Simulation summary

[r²SCAN+D4] trigonal Mg2ZnO3 (P-3m1), biaxially strained by +1.2% in the (0001) plane: elastic strain energy = 3.263 meV/atom, mean in-plane stress σ∥ (positive = tensile) = 4.576 GPa